| Formula | Symmetry | Case | Method | Result |
|---|---|---|---|---|
| Sc2TeS | R3m, no. 160 | - | DFT (r2SCAN) | calculated E_gap 0.0 eV |
| Mg2GaTi9N12 | P-3m1 | - | DFT (r2SCAN) | polarization-dependent reflectance difference (633 nm) 0 points; red-green coordinate a* minus yellow-blue coordinate b* 30 |
| Ti8NbSi2 | Pbam | - | DFT (LDA) | incompressibility 143 GPa |
| SrMgZnP2 | P3m1, no. 156 | - | r²SCAN+rVV10 | volume 22 Å3/atom |
| Ag4HfTiSe6 | P3, no. 143 | - | r²SCAN+rVV10 | magnetic moment 0.0 Bohr magnetons per atom |
| In(SeO3)Cl | Pnma, no. 62 | - | DD-r²SCANH with spin-orbit coupling | calculated E_gap 5.5 eV |
| Pt2SeS | P-4m2, no. 115 | - | hybrid DFT (HSE06) | calculated E_gap 1.4 eV |
| HgWSe2 | P-6m2, no. 187 | temperature: 300 | Boltzmann equation in r²SCAN+rVV10 | average phonon broadening relative to mode frequency at 300 K from the BTE with the r2SCAN functional 14.31 % |
| Ba3Lu4O9 | R3, no. 146 | temperature: 300 | hybrid DFT (HSE06) | lattice contribution to the thermal conductivity at 300 K, maximum over all directions (Boltzmann transport, HSE06) 1.55 W m⁻¹ K⁻¹; direction-averaged LTC in the isotopically pure limit at 300 K (phonon BTE at the HSE06 level) 1.43 W m⁻¹ K⁻¹; Γ_4ph/Γ_total of heat-carrying modes (300 K, BTE, HSE06) 6.6 %; phonon mean free path at 50% cumulative lattice thermal conductivity at 300 K (BTE, HSE06) 5.3 nm; κph(300 K) along a from HSE06 Boltzmann transport calculations 1.37 W m⁻¹ K⁻¹; HSE06-BTE κl ∥ b at 300 K 1.37 W m⁻¹ K⁻¹ |
| LaMgZnNbN4 | Cc, no. 9 | - | DFT (r2SCAN) | magnetic moment 0.0 Bohr magnetons per atom |
| Cd2AsI | Pmma | - | HSE06+D3 | calculated E_gap 1.9 eV |
| Hf2B2N | R-3m | - | phonons alone in r²SCAN, at 300 K | electron mean free path λ at 300 K (r2SCAN) 11.9 nm |
| CaB2C16 | Cmmm, no. 65 | - | DFT (r2SCAN) | volume 12 Å3/atom |
| PaB12 | Fm-3m, no. 225 | spin-orbit: if heavy | Eliashberg theory (on r²SCAN's linear response, with PBEsol's spin-orbit correction) | r2SCAN-based isotropic Migdal–Eliashberg critical temperature corrected for spin-orbit interaction where applicable 0.0 K; r2SCAN superconducting critical temperature from the anisotropic Eliashberg equations with any spin–orbit coupling (SOC) correction applied 0.0 K; λe-ph 0.29; logarithmic average phonon frequency ω_log 57.7 meV; r2SCAN electronic specific heat coefficient γ, including any spin-orbit correction 10.54 mJ/(mol K²); λep⟨(ħω)²⟩ in r²SCAN, including any correction for spin–orbit coupling 1593 meV² |
| Sr7LaSi16 | P6/mmm | - | r²SCAN+rVV10 | formation energy per atom -0.4 eV atom⁻¹ |
| zirconium sesquioxide | P4_2/nmc, no. 137 | - | DFT (r2SCAN) | ω_log (r2SCAN) 29.9 meV; clean-limit London penetration depth (r2SCAN) 118 nm; clean-limit coherence length (r2SCAN) 179 nm; r2SCAN superconducting gap anisotropy on the Fermi surface 15 %; twice the first moment of the Eliashberg function α²F(ω) in r2SCAN 659 meV² |
| Ba2BiMgO6 | Fm-3m, no. 225 | - | r²SCAN+rVV10, from the Fermi surface | mean free-carrier plasma frequency ωpl 1.54 eV |
| Co4Fe8Te3Se9 | Pm, no. 6 | - | DFT (r2SCAN) | formation energy per atom -0.3 eV atom⁻¹ |
| ThMo6Se2S6 | P-1, no. 2 | - | DFT (r2SCAN) | incompressibility 102 GPa |
| Hf2Bi | I4/mmm, no. 139 | - | r²SCAN+rVV10 | magnetic moment 0.0 Bohr magnetons per atom |
| Th5SnO12 | Pca21 | (010) surface | DFT (r2SCAN) | surface energy σ 1.8 J/m2 |
| Cu2TaNb3O11 | C2/c, no. 15 | - | r²SCAN+U | volume 12 Å3/atom |
| HgTe4 | P3_121, no. 152 | - | r²SCAN+rVV10 | volume 33 Å3/atom |
| NaFePO4 | P21/c | - | r²SCAN+U | minimum optical vibrational frequency 53 cm-1 |